Q: What does harmonic transition-state theory on r2SCAN+rVV10//rev-vdW-DF2 give for the reaction CH2CHCHCH* → CH2CHCCH* + H* on Ru(10-15) (remark: the same calculation in rev-vdW-DF2 missed its lab check on barriers)?
A: The log₁₀ of the forward rate constant k_f (s⁻¹) at 200 °C is 9.5, the log₁₀ of the forward rate constant k_f (s⁻¹) at 300 °C is 10.1, the log₁₀ of the forward rate constant k_f (s⁻¹) at 400 °C is 10.6 and the log10 of the reverse rate constant in s⁻¹ at 300 °C, per site at unit coverages is 5.3.

Q: What does rev-vdW-DF2 give for splitting of chemisorbed CH3CH2CH2C into adsorbed CH3CH2CHC and a hydrogen adatom on Si-terminated CoSi2(111)?
A: The C–H distance in the transition state, breaking bond is 1.61 angstrom, the ν_imag of the transition state (magnitude, slab frozen) is 1001 cm⁻¹, the q_Bader(ads) at the TS is -1.13 e and the zero-point energy correction to the forward activation energy is -0.17 eV.

Q: What does scalar-relativistic PBE0 give for a single gas-phase pair of neutral O and Sr atoms (zero of energy at infinitely separated atoms, lowest electronic state obtained) (remark: not checked against measurements)?
A: The interatomic potential at 1 Å is 41.95 eV, the interatomic potential at 1.1 Å is 23.65 eV, the interatomic potential at 1.2 Å is 12.80 eV, the interatomic potential at 1.3 Å is 6.121 eV, the interatomic potential at 1.4 Å is 1.853 eV and the interatomic potential at 1.5 Å is -0.913 eV.

Task: estimate the RPBE on rescaled r2SCAN geometries result for C migration by the interstitial mechanism in AuAl2 (space group Fm-3m) (remark: not checked against measurements).
Answer: 3D migration energy barrier E_m without zero-point correction 0.80 eV and energy barrier to diffusion in 3D with zero-point vibrational energy from r2SCAN 0.74 eV

Task: estimate the r2SCAN+rVV10//rev-vdW-DF2 result for an adlayer of CH3O on Al/Ni-terminated NiAl(110) (0.94 nm² cell) (remark: not checked against measurements; the surface itself rearranges; at best metastable in rev-vdW-DF2; may be far too high, as forms that rebuild the surface were set aside).
Answer: average formation energy per adsorbate at a coverage of 12.8 nm⁻², relative to gas-phase CH4, H2O and H2 0.78 eV

Task: estimate the DFT-r2SCAN result for SiGe (F-43m) with C on 3.7% of the Si sites (8.7×10²⁰ cm⁻³) (ordered alloy, periodic array of neutral dopants, at the undoped r2SCAN lattice, no spin-orbit coupling) (remark: not checked against measurements).
Answer: E_V(doped) − E_V(undoped) with the host cores aligned -0.005 eV, unfolded spectral weight of the valence band maximum 97 %, carbon character of the valence band edge 1.4 %, shift of the conduction band minimum on doping, referenced to the host atomic cores -0.026 eV, spectral weight retained by the conduction band edge 57 % and carbon character of the conduction band edge 10 %

Task: estimate the ωB97M-V/SMD//B3LYP-D4 result for the third transition state in the aqueous cleavage of the Si-O bond of Si(CH3)(OH)2-OSiH3 (a cluster model of a low-k organosilicate) by water (helped by H2SO4) (3 further explicit waters, etchant at 1 mol/L, its parts already together, associative path; at this point: Si-O breaks and H transfer).
Answer: WBI of the Si–O bond to the leaving group 0.21, net atomic charge of the silicon centre from intrinsic atomic orbitals 1.80 e and net atomic charge of the leaving O from IAO population analysis -0.88 e

Q: What does DFT-HSE06 give for vanadium replacing Si in alpha-quartz SiO2 (most favourable atomic arrangement for each defect charge) (remark: not checked against measurements)?
A: The change in charged-state formation energy at E_F = VBM, q = +1, hydrostatic ΔV/V = -1.5% is 15 meV, the change in charged-state formation energy at E_F = VBM, q = +1, hydrostatic ΔV/V = +1.5% is -12 meV, the E_form(ε_biax = -2%) − E_form(ε_biax = 0), (001) plane, q = +1, E_F = E_V is 24 meV, the E_form(ε_biax = +2%) − E_form(ε_biax = 0), (001) plane, q = +1, E_F = E_V is -6 meV, the ΔE_form (-1% strain, uniaxial stress ∥ [100], q = +1, E_F at VBM, most stable orientation) is -3 meV and the ΔE_form (+1% strain, uniaxial stress ∥ [100], q = +1, E_F at VBM, most stable orientation) is 2 meV.

Q: What does RPBE ΔSCF on r2SCAN+rVV10 geometries give for a Cl atom (bonded to Si of the surface; Cl-surface Si 2.18 Å) of reacted GeCl4 (split into Cl3Ge (on Ni and Si) and Cl (on Si)) on clean NiSi(010) (Pnma setting, b the shortest axis) (coverage 0.89 × 10¹⁴ cm⁻²) (remark: its lab check passed, but had no case like this; the thin slab distorts; the surface is metastable, as it has a lower form; other products may be lower)?
A: The Fermi-referenced Cl 2p3/2 XPS binding energy calibrated to a single measured peak is 199.03 eV.

Task: estimate the rev-vdW-DF2 result for N2H4* dissociation to 2 NH2* on Mo(110) (remark: not checked against measurements).
Answer: Δ_rE for separately adsorbed species -2.65 eV

Q: What does optB88-vdW//rev-vdW-DF2 give for the reaction O2* → 2 O* on Ir(111) precovered with 1.9 acac per nm² (1.61 nm² cell, acac: acetylacetonate) (remark: the same calculation in rev-vdW-DF2 missed its lab check on clean surfaces' barriers; an adsorbed state may be short-lived; the barrier may be too high, as the path starts above the reactants' lowest state)?
A: The activation energy from the adsorbed reactant is 0.30 eV.

Task: estimate the ωB97X-D3(BJ) result for the gas-phase TS for WCl5 + B(OH)(OSiH3)2 → W(OB(OSiH3)2)Cl4 + HCl (doublet path; second reactant: a molecular model of boron's hydroxyl; surface modeled: silica).
Answer: r(W–Cl) for the bond being broken 2.60 angstrom, Mayer bond order of the breaking W–Cl bond 0.52, r(H–O) for the bond being broken 1.33 angstrom, Mayer bond order of the breaking H–O bond 0.27, bond-forming W···O distance 1.99 angstrom and Mayer bond order of the forming W-O bond 0.73